Computed values

crystal & symmetry & case & functional & result \\
\hline
hexagonal Ta₅N₆ & P6₃/mcm, no. 193 & - & DFT-r2SCAN & mean Bader charge on tantalum 1.99 e; mean Bader charge on nitrogen -1.66 e \\
tetragonal (P42/nmc) Hf0.5Zr0.5O2 with Ta on 12.5% of the cation sites and N on 6.25% of the anion sites & - & stress-free, one quasi-random Hf14Zr14Ta4O60N4 cell & r2SCAN+rVV10 & Bader charge of Ta (average) 2.90 e; Bader charge of Hf (average) 2.73 e; Bader charge of Zr (average) 2.69 e; Bader charge of O (average) -1.35 e; Bader charge of N (average) -1.64 e \\